Simulation summary

HSE06 on r2SCAN geometries predicts that an O atom (bonded to 2 Ga and 1 Zn; 3.45 Å from the defect) at interstitial H (charge +1; as a hydroxyl; nearest metals Zn at 2.5 Å, Ga at 2.5 Å, Zn at 2.5 Å, Ga at 2.7 Å and Zn at 3.0 Å) in low-density a-InGaZnO4 (ρ = 5.53 g/cm³) (remark: such values missed their lab check; a learned potential made the glass) has a ¹⁷O NMR quadrupolar coupling parameter C_Q of 5.60 MHz.